{"formula": "KCmO2", "sg": "R-3m", "xc": "DFT-r2SCAN", "computed energy gap including spin-orbit interaction [eV]": 2.41}